formula  space group  system  method  remark  result
trigonal Cs$_2$MoF$_6$  P$\bar{3}$m1  -  DFT-PBEsol  doubtful: two programs disagree under PBEsol  k (193 nm) 0.856
monoclinic HgCdZn$_2$TeSe$_3$  Pm  -  DFT-HSE06  -  theoretical density 6.088 g cm⁻³; average nearest-neighbour interatomic distance 2.565 Å; a-axis lattice constant 7.365 Å; lattice parameter b 4.259 Å; c lattice constant 14.27 Å; lattice angle β of the conventional cell 99.99 deg
Pb4CdS4Se  R3m  -  MACE-MPA-0 (machine-learned potential)  -  G$_{Hill}$ 19.35 GPa; Hill Young's modulus E$_H$ 51.16 GPa; elastic stiffness coefficient c$_{11}$ 71.84 GPa; elastic stiffness coefficient c$_{12}$ 38.06 GPa; elastic stiffness coefficient c$_{13}$ 36.49 GPa; elastic stiffness coefficient c$_{33}$ 65.50 GPa
FeNi9Cu2  P4/mmm  -2.4% uniaxial strain along [001]  DFT-PBEsol  -  magnetic moment per atom 0.61 μB per atom
cubic K$_2$SnF$_6$  Fm$\bar{3}$m  -  DFT-r2SCAN  -  calculated bandgap 6.48 eV
tetragonal Rb$_2$KNbO$_4$  I$\bar{4}$2m  -  SevenNet-0+D3(BJ) (machine-learned potential)  without LO-TO splitting  top zone-centre optical mode 788 1/cm
AgSnBi2Te4  P2/m  -  DFT-r2SCAN  -  volume per atom 31.2 A^3/atom
triclinic C$_8$H$_{10}$N$_2$O$_6$  P1  -  rVV10  -  calculated smallest direct gap 2.827 eV
tetragonal Fe$_{14}$CoNi  I4/mmm  biaxial ε$_∥$ = +1%, (001) plane  MACE-MPA-0 (machine-learned potential)  -  E(ε) − E(0) 1.891 meV atom⁻¹; mean in-plane stress σ$_∥$ (positive = tensile) 2.563 GPa
trigonal Rb$_2$CuNiCl$_6$  P$\bar{3}$m1  -  WC  doubtful: it includes the strain energy of another functional's geometry  formation energy -1.18 eV/atom
Zr2VFe3  R-3m  spins parallel  OFR2  -  calculated bandgap 0.00 eV
monoclinic In$_3$GaAs$_2$Sb$_2$  Pm  -  DFT-r2SCAN  -  electronic DOS in a window of about ±0.2 eV centered on the Fermi energy 0.050 states/eV per atom